DFT results

When a 5-layer stack of WS2 in AbA CaC BcB CbC BaB stacking (stacking notation starts at the bottom, capitals mark anions) is calculated with rev-vdW-DF2 (remark: not checked against measurements), the VBM relative to the vacuum level above is -5.388 eV and the CBM vs. vacuum (top surface) is -4.329 eV.

When a two-dimensional GeS monolayer with the SnS-type lattice (with +4% biaxial strain applied, after relaxing an initially polar structure) is calculated with DFT (PBEsol) (remark: not checked against measurements), the VBM relative to the vacuum level above is -5.179 eV and the CBM vs. vacuum (top surface) is -3.522 eV.

When an α-In2Se3-type monolayer of In2Se3 (at -1% biaxial strain, relaxed from a polar start, fourfold metal below and sixfold above) is calculated with r2SCAN meta-GGA (remark: not checked against measurements), the VBM relative to the vacuum level above is -6.655 eV and the CBM vs. vacuum (top surface) is -5.424 eV.

When a 5-layer stack of WSe2 in AbA BcB CaC AcA BaB stacking (stacking notation starts at the bottom, capitals mark anions) is calculated with optB86b-vdW (remark: not checked against measurements), the VBM relative to the vacuum level above is -5.017 eV and the CBM vs. vacuum (top surface) is -3.947 eV.

When a 5-layer stack of BN in Ab Bc Ab Bc Ca stacking (stacking notation starts at the bottom, capitals mark anions) is calculated with rev-vdW-DF2 with spin-orbit coupling (remark: not checked against measurements), the VBM energy at K with the top-side vacuum level set to zero is -5.762 eV, the contribution of layer 1 from the bottom to the valence band maximum is 98 %, the contribution of layer 2 from the bottom to the valence band maximum is 0.00 %, the contribution of layer 3 from the bottom to the valence band maximum is 2 %, the contribution of layer 4 from the bottom to the valence band maximum is 0.00 % and the contribution of layer 5 from the bottom to the valence band maximum is 0.00 %.

When a stack of MoSe2, MoSe2 and WSe2 (bottom to top) in AbA BcB AbA stacking (site order bottom to top, uppercase = anion, coherently strained layers) is calculated with optB86b-vdW (remark: not checked against measurements), the VBM relative to the vacuum level above is -5.142 eV and the CBM vs. vacuum (top surface) is -4.078 eV.

We ran optB86b-vdW on a 5-layer stack of MoS2 in AbA BcB CbC AcA CaC stacking (stacking notation starts at the bottom, capitals mark anions) (remark: not checked against measurements) and found that its VBM relative to the vacuum level above is -5.470 eV and its CBM vs. vacuum (top surface) is -4.501 eV.

When monolayer MoS₂ supported by a polar CuInP₂Se₆ monolayer (2×2 on 1×1 unit cells, mismatch taken up by the polar layer, its dipole directed away from MoS₂, which is on the side opposite the Cu atoms) is calculated with optB86b-vdW (remark: not checked against measurements), the VBM relative to the vacuum level above is -5.790 eV and the CBM vs. vacuum (top surface) is -4.749 eV.

We ran optB86b-vdW on a bilayer of H-WSTe (Te-W-S from the bottom) on WSe2 in AbA BcB stacking (site order bottom to top, uppercase = anion, coherently strained layers) (remark: not checked against measurements) and found that its VBM relative to the vacuum level above is -5.968 eV and its CBM vs. vacuum (top surface) is -5.094 eV.

When monolayer Ga₂Se₃ in the α-In₂Se₃ structure (relaxed from a polar start, fourfold metal below and sixfold above) is calculated with DFT-LDA (remark: not checked against measurements), the VBM relative to the vacuum level above is -6.167 eV and the CBM vs. vacuum (top surface) is -5.169 eV.

When a 4-layer stack of H-MoTe2 in AbA BcB CbC AcA stacking (stacking notation starts at the bottom, capitals mark anions) is calculated with DFT-LDA (remark: not checked against measurements), the VBM relative to the vacuum level above is -4.927 eV and the CBM vs. vacuum (top surface) is -4.166 eV.

When a bilayer of WSSe (Se-W-S from the bottom) on MoSe2 in AbA CbC stacking (sites lettered from the bottom, anions in capitals, strained to a common lattice) is calculated with optB86b-vdW (remark: not checked against measurements), the VBM relative to the vacuum level above is -5.885 eV and the CBM vs. vacuum (top surface) is -4.658 eV.

When a bilayer of WSSe (S-W-Se from the bottom) in AbA CaC stacking (stacking notation starts at the bottom, capitals mark anions) is calculated with rev-vdW-DF2 (remark: not checked against measurements), the VBM relative to the vacuum level above is -4.540 eV and the CBM vs. vacuum (top surface) is -3.545 eV.

We ran DFT-LDA on a 3-layer stack of GaS in AbbA BaaB AbbA stacking (stacking notation starts at the bottom, capitals mark anions) (remark: not checked against measurements) and found that its VBM relative to the vacuum level above is -5.922 eV and its CBM vs. vacuum (top surface) is -4.186 eV.

We ran rev-vdW-DF2 on a 4-layer stack of InSe in AbbA BccB CbbC BaaB stacking (sites lettered from the bottom, anions in capitals) (remark: not checked against measurements) and found that its VBM relative to the vacuum level above is -5.648 eV and its CBM vs. vacuum (top surface) is -5.038 eV.

We ran HSE06 on r2SCAN+rVV10 geometries on a 4-layer MoSe₂ slab with stacking order AbA-BcB-AbA-BaB (stacking notation starts at the bottom, capitals mark anions) (remark: not checked against measurements) and found that its Ev(Γ) vs. top-surface vacuum level is -5.424 eV, its contribution of layer 1 from the bottom to the valence band maximum is 12 %, its contribution of layer 2 from the bottom to the valence band maximum is 47 %, its contribution of layer 3 from the bottom to the valence band maximum is 35 %, its contribution of layer 4 from the bottom to the valence band maximum is 6 % and its conduction band minimum at 0.56 of the way along Γ–K relative to the top vacuum level is -3.884 eV.